Calculated properties

| Formula | System | Method | Remark | Result |
|---|---|---|---|---|
| a-In-Zn-O (cation ratio In:Zn = 5:1) | O atom (bonded to 2 In and 2 Zn; 2.94 Å from the defect) at an O vacancy (charge 0; the missing O was bonded to 3 In; nearest metals In at 1.5 Å, In at 1.9 Å, In at 2.7 Å, In at 2.8 Å and Zn at 2.9 Å) | DFT-r2SCAN | such values missed their lab check; a learned potential made the glass | quadrupole coupling C_Q of ¹⁷O -1.88 MHz; field-gradient asymmetry η 0.34 |
| a-In-Ga-O (cation ratio In:Ga = 1:1) | O atom (bonded to 2 In and 1 Ga; 3.59 Å from the defect) at an O vacancy (charge +2; the missing O was bonded to 4 In; nearest metals In at 2.1 Å, In at 2.2 Å, In at 2.2 Å, In at 2.2 Å and Ga at 3.4 Å) | HSE06 on r2SCAN geometries | such values missed their lab check; a learned potential made the glass | quadrupole coupling C_Q of ¹⁷O 5.85 MHz |
| amorphous In-Ga-Zn oxide (In:Ga:Zn = 2:3:1) | O atom (bonded to 1 Ga and 3 Zn; 3.35 Å from the defect) at an O vacancy (charge 0; the missing O was bonded to 2 Ga and 1 Zn; nearest metals Ga at 1.6 Å, Ga at 1.7 Å, Zn at 2.7 Å, Ga at 3.4 Å and Zn at 3.5 Å) | LAK on r2SCAN geometries | such values missed their lab check; a learned potential made the glass; the sign means little, as η is near 1 | quadrupole coupling C_Q of ¹⁷O -2.30 MHz |
| amorphous In-Ga-Zn oxide (In:Ga:Zn = 3:2:1) | O atom (bonded to 2 In and 1 Ga; 3.03 Å from the defect) at an O vacancy (charge 0; the missing O was bonded to 1 Ga and 3 Zn; nearest metals Zn at 1.6 Å, Ga at 1.7 Å, Zn at 2.3 Å, Zn at 2.5 Å and In at 3.2 Å) | DFT-r2SCAN | such values missed their lab check; a learned potential made the glass | quadrupole coupling C_Q of ¹⁷O 5.30 MHz; field-gradient asymmetry η 0.55 |
| amorphous In-Ga oxide (In:Ga = 1:5) | O atom (bonded to 1 In and 3 Ga; 3.06 Å from the defect) at interstitial H (charge -1; as a hydroxyl; nearest metals In at 2.5 Å, Ga at 2.6 Å, Ga at 2.6 Å, In at 3.0 Å and Ga at 3.2 Å) | DFT-r2SCAN | such values missed their lab check; a learned potential made the glass; metals trap two of the electrons, and in HSE06 such forms are almost never as stable as charge +1 | quadrupole coupling C_Q of ¹⁷O 3.95 MHz; field-gradient asymmetry η 0.05 |
| a-Ga-Zn-O (cation ratio Ga:Zn = 1:2) | O atom (bonded to 2 Ga and 2 Zn; 3.92 Å from the defect) at an O vacancy holding one H (charge -1; as H on metal; the missing O was bonded to 4 Zn; nearest metals Zn at 1.7 Å, Zn at 2.0 Å, Zn at 2.3 Å, Zn at 2.7 Å and Zn at 3.3 Å) | HSE06 on r2SCAN geometries | such values missed their lab check; a learned potential made the glass; it may ionize in a larger cell; metals trap two of the electrons, and in HSE06 such forms are almost never as stable as charge +1; includes a lasting rearrangement of the glass | quadrupole coupling C_Q of ¹⁷O -3.24 MHz |
| a-In-Ga-O (cation ratio In:Ga = 2:1) | O atom (neighbours Ga at 1.86 Å (which has 4 O), In at 2.11 Å (5 O), In at 2.11 Å (6 O); 2.78 Å from the defect) at an O vacancy (charge +2; the missing O was bonded to 3 In and 1 Ga; nearest metals In at 2.4 Å, Ga at 2.5 Å, In at 2.5 Å, In at 2.6 Å and Ga at 3.3 Å) | HSE06 on r2SCAN geometries | such values missed their lab check; a learned potential made the glass; includes a lasting rearrangement of the glass | quadrupole coupling C_Q of ¹⁷O 5.32 MHz; field-gradient asymmetry η 0.63 |
| a-In-Ga-O (cation ratio In:Ga = 1:2) | O atom (bonded to 2 In and 1 Ga; to 3 In and 1 Ga without the defect; 1.56 Å from the defect) at interstitial H (charge -1; as a hydroxyl; nearest metals In at 2.5 Å, In at 2.5 Å, In at 2.5 Å, Ga at 2.9 Å and Ga at 3.1 Å) | LAK on r2SCAN geometries | such values missed their lab check; a learned potential made the glass; metals trap two of the electrons, and in HSE06 such forms are almost never as stable as charge +1; includes a lasting rearrangement of the glass | quadrupole coupling C_Q of ¹⁷O 3.69 MHz |
| amorphous In-Ga-Zn oxide (In:Ga:Zn = 10:1:1) | O atom (neighbours Ga at 1.85 Å (which has 4 O), Zn at 1.96 Å (4 O), In at 2.17 Å (6 O), In at 2.43 Å (4 O); 3.01 Å from the defect) at an O vacancy with one H 2.5 Å away (charge -1; as H on metal; the missing O was bonded to 3 In and 1 Ga; the metals nearest to the vacant site are Ga at 1.6 Å, In at 2.1 Å, In at 2.2 Å, In at 2.4 Å and In at 3.6 Å) | HSE06 on r2SCAN geometries | such values missed their lab check; a learned potential made the glass; the structure isn't a minimum in HSE06; metals trap two of the electrons, and in HSE06 such forms are almost never as stable as charge +1 | quadrupole coupling C_Q of ¹⁷O 2.29 MHz; field-gradient asymmetry η 0.39 |
| amorphous 1:4:1 indium-gallium-zinc oxide | O atom (bonded to 2 Ga and 1 Zn; 3.20 Å from the defect) at an O vacancy holding one H (charge -1; as H on metal; the missing O was bonded to 1 In, 1 Ga and 1 Zn; nearest metals Ga at 1.7 Å, In at 2.0 Å, Zn at 2.2 Å, Ga at 3.2 Å and Ga at 3.7 Å) | HSE06 on r2SCAN geometries | such values missed their lab check; a learned potential made the glass; metals trap two of the electrons, and in HSE06 such forms are almost never as stable as charge +1 | quadrupole coupling C_Q of ¹⁷O 5.91 MHz |
| amorphous In-Ga-Zn oxide (In:Ga:Zn = 1:1:4) | O atom (bonded to 4 Zn; 2.58 Å from the defect) at an O vacancy (charge 0; the missing O was bonded to 4 Zn; nearest metals Zn at 1.6 Å, Zn at 1.9 Å, Zn at 1.9 Å, Zn at 3.0 Å and In at 3.6 Å) | HSE06 on r2SCAN geometries | such values missed their lab check; a learned potential made the glass | quadrupole coupling C_Q of ¹⁷O 1.44 MHz |
| amorphous In-Ga-Zn oxide (In:Ga:Zn = 1:3:6) | O atom (bonded to 1 In and 3 Zn at 1.98 to 2.18 Å), defect-free, quenched sample 8 | LAK on r2SCAN geometries | such values missed their lab check; a learned potential made the glass | quadrupole coupling C_Q of ¹⁷O 4.67 MHz |
| a-Ga-Zn-O (cation ratio Ga:Zn = 1:1) | O atom (bonded to 1 Ga and 2 Zn; 2.80 Å from the defect) at an O vacancy holding two H (charge 0; as two H on metals; the missing O was bonded to 1 Ga and 2 Zn; nearest metals Ga at 1.8 Å, Zn at 2.0 Å, Zn at 2.1 Å, Zn at 2.8 Å and Zn at 3.7 Å) | LAK on r2SCAN geometries | such values missed their lab check; a learned potential made the glass | quadrupole coupling C_Q of ¹⁷O 4.76 MHz |
| amorphous Ga-Zn oxide (Ga:Zn = 2:1) | O atom (bonded to 3 Ga; 2.97 Å from the defect) at an O vacancy (charge +2; the missing O was bonded to 2 Ga and 1 Zn; nearest metals Ga at 2.0 Å, Ga at 2.3 Å, Zn at 2.5 Å, Ga at 3.1 Å and Ga at 3.4 Å) | LAK on r2SCAN geometries | such values missed their lab check; a learned potential made the glass; includes a lasting rearrangement of the glass | quadrupole coupling C_Q of ¹⁷O 5.54 MHz |
| amorphous 2:1:2 indium-gallium-zinc oxide | O atom (bonded to 1 In and 2 Zn; 1.67 Å from the defect) at interstitial H (charge +1; as a hydroxyl; nearest metals Zn at 2.5 Å, Ga at 2.5 Å, Zn at 2.5 Å, In at 2.7 Å and In at 2.7 Å) | LAK on r2SCAN geometries | such values missed their lab check; a learned potential made the glass; includes a lasting rearrangement of the glass | quadrupole coupling C_Q of ¹⁷O -2.38 MHz |
| a-In-Zn-O (cation ratio In:Zn = 1:2) | O atom (bonded to 1 In and 2 Zn; 3.03 Å from the defect) at interstitial H (charge -1; as a hydroxyl; nearest metals Zn at 2.5 Å, Zn at 2.6 Å, Zn at 2.6 Å, In at 2.7 Å and In at 2.7 Å) | LAK on r2SCAN geometries | such values missed their lab check; a learned potential made the glass; it may ionize in a larger cell; metals trap two of the electrons, and in HSE06 such forms are almost never as stable as charge +1; includes a lasting rearrangement of the glass | quadrupole coupling C_Q of ¹⁷O 3.27 MHz |
| a-In-Zn-O (cation ratio In:Zn = 2:1) | O atom (bonded to 2 In and 1 Zn; to 2 In and 2 Zn without the defect; 2.65 Å from the defect) at interstitial H (charge +1; as a hydroxyl; nearest metals Zn at 2.5 Å, In at 2.6 Å, In at 2.7 Å, In at 3.1 Å and Zn at 3.1 Å) | HSE06 on r2SCAN geometries | such values missed their lab check; a learned potential made the glass; includes a lasting rearrangement of the glass | quadrupole coupling C_Q of ¹⁷O 6.21 MHz |
| amorphous In-Ga-Zn oxide (In:Ga:Zn = 2:1:3) | O atom (bonded to 2 In and 2 Zn; 3.72 Å from the defect) at interstitial H (charge -1; as a hydroxyl; nearest metals Ga at 2.3 Å, In at 2.7 Å, Zn at 2.7 Å, In at 2.9 Å and In at 3.0 Å) | DFT-r2SCAN | such values missed their lab check; a learned potential made the glass; the structure isn't a minimum in HSE06; it may ionize in a larger cell; metals trap two of the electrons, and in HSE06 such forms are almost never as stable as charge +1; the sign means little, as η is near 1 | quadrupole coupling C_Q of ¹⁷O 1.63 MHz; field-gradient asymmetry η 0.94 |
| amorphous Ga2O3 | O atom (bonded to 3 Ga; to 4 Ga without the defect; 2.82 Å from the defect) at interstitial H (charge +1; as a hydroxyl; nearest metals Ga at 2.3 Å, Ga at 2.4 Å, Ga at 2.7 Å, Ga at 2.7 Å and Ga at 3.0 Å) | HSE06 on r2SCAN geometries | such values missed their lab check; a learned potential made the glass | quadrupole coupling C_Q of ¹⁷O 5.00 MHz |
| a-In-Ga-O (cation ratio In:Ga = 3:1) | O atom (bonded to 3 In; 2.84 Å from the defect) at an O vacancy (charge 0; the missing O was bonded to 4 In; nearest metals In at 1.5 Å, In at 2.2 Å, In at 2.2 Å, In at 2.5 Å and In at 3.7 Å) | DFT-r2SCAN | such values missed their lab check; a learned potential made the glass | quadrupole coupling C_Q of ¹⁷O 5.13 MHz; field-gradient asymmetry η 0.19 |
| amorphous 1:2:1 indium-gallium-zinc oxide | O atom (bonded to 2 In, 1 Ga and 1 Zn; to 2 In and 1 Ga without the defect; 2.64 Å from the defect) at interstitial H (charge -1; as H on metal; nearest metals In at 1.7 Å, Ga at 2.5 Å, Ga at 3.1 Å, Ga at 3.1 Å and In at 3.2 Å) | LAK on r2SCAN geometries | such values missed their lab check; a learned potential made the glass; usually not the lowest form at this charge | quadrupole coupling C_Q of ¹⁷O 3.79 MHz |
| amorphous InGaZnO4 of low density (5.24 g/cm³) | O atom (bonded to 3 Ga; 3.04 Å from the defect) at an O vacancy with one H 3.9 Å away (charge -1; as H on metal; the missing O was bonded to 2 In and 1 Ga; the metals nearest to the vacant site are In at 1.6 Å, In at 2.0 Å, In at 2.9 Å, In at 3.5 Å and Ga at 3.5 Å) | LAK on r2SCAN geometries | such values missed their lab check; a learned potential made the glass; metals trap two of the electrons, and in HSE06 such forms are almost never as stable as charge +1 | quadrupole coupling C_Q of ¹⁷O 5.31 MHz |